Calculated properties

formula	space group	functional	result
trigonal ordered CsYTe1.5Se0.5	P3m1, #156	r²SCAN+rVV10	occupied Te 5p band center relative to the valence band maximum -1.67 eV; Se 4p orbital occupancy per atom 4.9; occupied Se 4p band center relative to the valence band maximum -2.26 eV
orthorhombic K5AsS4Br2	Amm2, #38	r²SCAN+rVV10	occupied S 3p band center relative to the valence band maximum -1.35 eV; Br 4p orbital occupancy per atom 5.8; occupied Br 4p band center relative to the valence band maximum -1.84 eV
orthorhombic RbAuPaSe3	Cmcm, #63	r²SCAN+rVV10	occupied Pa 5f band center relative to the valence band maximum -0.97 eV; Se 4p orbital occupancy per atom 4.6; occupied Se 4p band center relative to the valence band maximum -3.40 eV
orthorhombic CsTl3Cl4	Cmmm, #65	r²SCAN+rVV10	occupied Cl 3p band center relative to the valence band maximum -1.82 eV
KInCl2	P4/mmm	r²SCAN+rVV10	occupied Cl 3p band center relative to the valence band maximum -3.59 eV
orthorhombic CuInSeS	I212121, #24	r2SCAN meta-GGA	occupied Se 4p band center relative to the valence band maximum -3.62 eV; S 3p orbital occupancy per atom 4.8; occupied S 3p band center relative to the valence band maximum -4.13 eV
rhombohedral K2CdZr3S8	R3m, #160	r²SCAN+rVV10	occupied S 3p band center relative to the valence band maximum -2.11 eV
rhombohedral Rb4Tl3AgBr8	R-3m, #166	r²SCAN+rVV10	occupied Ag 4d band center relative to the valence band maximum -1.57 eV; Br 4p orbital occupancy per atom 5.6; occupied Br 4p band center relative to the valence band maximum -1.39 eV
Rb6InAs3	P21/m	r²SCAN+rVV10	occupied As 4s band center relative to the valence band maximum -9.19 eV; As 4p orbital occupancy per atom 4.5; occupied As 4p band center relative to the valence band maximum -0.86 eV
rhombohedral K3Tl3PbBr8	R-3m, #166	r²SCAN+rVV10	occupied Pb 6s band center relative to the valence band maximum -6.27 eV; Pb 6p orbital occupancy per atom 1.4; Br 4p orbital occupancy per atom 5.5; occupied Br 4p band center relative to the valence band maximum -1.40 eV
orthorhombic RbLaCl4	Pnma, #62	r²SCAN+rVV10	occupied Cl 3p band center relative to the valence band maximum -1.36 eV
orthorhombic RbAuNpSe3	Cmcm, #63	r²SCAN+rVV10	occupied Np 5f band center relative to the valence band maximum -0.84 eV; Se 4p orbital occupancy per atom 4.6; occupied Se 4p band center relative to the valence band maximum -2.35 eV